HSEsol run on face-centered cubic Pd finished: Pd spin moment = 0.52 Bohr magnetons